Simulation summary

| Compound | Case | Method | Remark | Ga 1s BE shift (initial state only) vs. mean Ga BE of the defect-free film [eV] | Defect-induced initial-state shift in the Ga 1s binding energy of the same atom [eV] |
|---|---|---|---|---|---|
| a-InGaO (In:Ga = 1:2) | Ga atom (bonded to 6 O; 3.71 Å from the defect) at an O vacancy (charge +2; the missing O was bonded to 1 In and 2 Ga; nearest metals Ga at 1.7 Å, Ga at 2.0 Å, In at 2.5 Å, Ga at 3.0 Å and Ga at 3.0 Å) | DFT-r2SCAN | not checked against measurements; a learned potential made the glass; without the cell's charged background, about 0.2 eV higher per unit of positive charge; with the core hole its sign may differ | -0.08 | 0.09 |
| amorphous Ga-Zn oxide (Ga:Zn = 5:1) | Ga atom (bonded to 4 O; 3.56 Å from the defect) at an O vacancy with one H 2.2 Å away (charge -1; as H on metal; the missing O was bonded to 2 Ga and 1 Zn; the metals nearest to the vacant site are Ga at 1.6 Å, Ga at 1.7 Å, Zn at 2.4 Å, Ga at 3.0 Å and Ga at 3.1 Å) | DFT-r2SCAN | not checked against measurements; a learned potential made the glass; metals trap two of the electrons; without the cell's charged background, about 0.2 eV higher per unit of positive charge; with the core hole its sign may differ | -0.23 | -0.10 |
| non-crystalline In–Ga–Zn oxide with [In]:[Ga]:[Zn] = 1:4:1 | Ga atom (bonded to 5 O; to 4 O without the defect; 3.68 Å from the defect) at an O vacancy (charge 0; the missing O was bonded to 3 Ga; nearest metals Ga at 1.4 Å, Ga at 1.7 Å, Ga at 2.0 Å, Ga at 3.3 Å and Ga at 3.7 Å) | DFT-r2SCAN | not checked against measurements; a learned potential made the glass; includes a lasting rearrangement of the glass; with the core hole its sign may differ | 0.34 | 0.45 |
| amorphous In-Ga oxide (In:Ga = 1:1) | Ga atom (bonded to 4 O; 2.84 Å from the defect) at interstitial H (charge +1; as a hydroxyl; nearest metals Ga at 2.3 Å, Ga at 2.4 Å, Ga at 2.7 Å, Ga at 2.8 Å and In at 2.9 Å) | DFT-r2SCAN | not checked against measurements; a learned potential made the glass; without the cell's charged background, about 0.2 eV higher per unit of positive charge; with the core hole its sign may differ | -0.14 | 0.24 |